Calculated properties

When a Ga atom (bonded to 5 O; to 4 O without the defect; 2.40 Å from the defect) at interstitial H (charge -1; as a hydroxyl; nearest metals Ga at 2.4 Å, Zn at 2.7 Å, Ga at 2.7 Å, Ga at 3.0 Å and Zn at 3.1 Å) in amorphous Ga-Zn oxide (Ga:Zn = 2:1) is calculated with HSE06 on r2SCAN geometries (remark: such values missed their lab check; a learned potential made the glass; metals trap two of the electrons; the sign means little, as η is near 1), the C_Q(⁷¹Ga) is 15.4 MHz. When a Ga atom (bonded to 4 O; 3.07 Å from the defect) at an O vacancy holding two H (charge 0; as two H on metals; the missing O was bonded to 2 Ga and 1 Zn; nearest metals Ga at 1.8 Å, Zn at 2.0 Å, Zn at 3.0 Å, Zn at 3.1 Å and Ga at 3.2 Å) in amorphous gallium-zinc oxide (1:1 Ga:Zn) is calculated with DFT (r2SCAN) (remark: such values missed their lab check; a learned potential made the glass; includes a lasting rearrangement of the glass), the C_Q(⁷¹Ga) is 18.0 MHz and the EFG tensor asymmetry is 0.76. When a Ga atom (bonded to 4 O at 1.82 to 1.91 Å) in amorphous multicomponent oxide with In, Ga and Zn cations in a mole ratio of 3:2:1 (defect-free, quenched sample 5) is calculated with r2SCAN with semicore states (remark: such values missed their lab check; a learned potential made the glass), the C_Q(⁷¹Ga) is -18.9 MHz. We ran HSE06 on r2SCAN geometries on a Ga atom (bonded to 4 O; 2.38 Å from the defect) at interstitial H (charge +1; as a hydroxyl; nearest metals Ga at 2.4 Å, Ga at 2.4 Å, Ga at 2.8 Å, Ga at 3.0 Å and Ga at 3.1 Å) in amorphous gallium-zinc oxide (5:1 Ga:Zn) (remark: such values missed their lab check; a learned potential made the glass; the sign means little, as η is near 1) and found that its C_Q(⁷¹Ga) is 13.2 MHz. We ran DFT (r2SCAN) on a Ga atom (with a share of the trapped electrons; neighbours O at 1.83, 1.98 and 2.03 Å; nearest metal In at 2.71 Å; 1.55 Å from the defect) at an O vacancy (charge 0; the missing O was bonded to 1 In and 2 Ga; nearest metals In at 1.2 Å, Ga at 1.6 Å, Ga at 3.2 Å, Ga at 3.3 Å and Ga at 3.4 Å) in amorphous multicomponent oxide with In, Ga and Zn cations in a mole ratio of 1:4:1 (remark: such values missed their lab check; a learned potential made the glass; includes a lasting rearrangement of the glass) and found that its C_Q(⁷¹Ga) is -28.1 MHz and its EFG tensor asymmetry is 0.65. We ran HSE06 on r2SCAN geometries on a Ga atom (bonded to 4 O; 3.06 Å from the defect) at an O vacancy (charge +2; the missing O was bonded to 3 Ga; nearest metals Ga at 1.8 Å, Ga at 2.5 Å, Ga at 2.5 Å, Ga at 2.5 Å and Ga at 3.1 Å) in a-Ga$_2$O$_3$ (remark: such values missed their lab check; a learned potential made the glass; includes a lasting rearrangement of the glass) and found that its C_Q(⁷¹Ga) is 25.3 MHz. When a Ga atom (bonded to 4 O; 2.22 Å from the defect) at interstitial H (charge -1; as a hydroxyl; nearest metals Ga at 2.2 Å, Ga at 2.4 Å, In at 2.7 Å, In at 3.0 Å and Ga at 3.2 Å) in amorphous indium-gallium oxide (1:5 In:Ga) is calculated with HSE06 on r2SCAN geometries (remark: such values missed their lab check; a learned potential made the glass; metals trap two of the electrons, and in HSE06 such forms are almost never as stable as charge +1; includes a lasting rearrangement of the glass), the C_Q(⁷¹Ga) is -13.0 MHz. We ran HSE06 on r2SCAN geometries on a Ga atom (bonded to 4 O; 3.42 Å from the defect) at interstitial H (charge -1; as a hydroxyl; nearest metals Ga at 2.5 Å, In at 2.6 Å, In at 2.7 Å, In at 3.0 Å and In at 3.2 Å) in amorphous multicomponent oxide with In, Ga and Zn cations in a mole ratio of 2:3:1 (remark: such values missed their lab check; a learned potential made the glass; it may ionize in a larger cell; metals trap two of the electrons, and in HSE06 such forms are almost never as stable as charge +1) and found that its C_Q(⁷¹Ga) is 15.2 MHz.